formula, space group, system, theory, average surface stress (fxx + fyy)/2 (positive in tension) [N/m]
FeIr₃ (111), Pm3̄m, terminated by FeIr₃ over FeIr₃, r2SCAN, 3.6
Ba₃Zn₂As₄ (001), C2/m, terminated by Ba over As, r²SCAN+rVV10, -0.4
Yb2Ge, Pnma, "(001) surface, ending in Yb over Ge", r2SCAN, -0.1
V4O7, P-1, "(214) surface, ending in half a plane of O over half a plane of O and V4O3", r2SCAN, 0.2
Ti3Pt5, Ibam, "(101) surface, ending in TiPt over TiPt3", r2SCAN, 3.2
HfMnSb₂ (101̄0), P3̄m1, terminated by Sb over HfMn, r2SCAN, 0.8
LaNi₄Si (010), Cmmm, terminated by half a plane of LaSi over Ni, r2SCAN, 2.1
distorted infinite-layer CaFeO₂ (110), -, terminated by half a plane of Fe over O, r²SCAN+U, -0.3